Computed values

SrLa2Ga2 (P4/mbm) by r²SCAN → formation enthalpy -0.48 eV atom⁻¹
Fe2Rh4InGa (P4/mmm) by r²SCAN → formation enthalpy -0.46 eV atom⁻¹
ascharite (Mg$_{2}$[B$_{2}$O$_{4}$(OH)](OH)) by r²SCAN → formation enthalpy -2.43 eV atom⁻¹
La$_{2}$PdSn (Amm2, no. 38) by r²SCAN → formation enthalpy -0.84 eV atom⁻¹
Y$_{3}$Pd$_{3}$Cu$_{2}$ (Cmcm, no. 63) by r²SCAN → formation enthalpy -0.66 eV atom⁻¹
RbGdMnS$_{3}$ (Cmcm, no. 63) by r²SCAN+rVV10 → formation enthalpy -1.78 eV atom⁻¹
Rb$_{2}$MnFeBr$_{6}$ (C2/m, no. 12) by r²SCAN+U+rVV10 → formation enthalpy -1.43 eV atom⁻¹
Ba$_{6}$AsS$_{4}$ (Cmcm, no. 63) by r²SCAN+rVV10 → formation enthalpy -2.06 eV atom⁻¹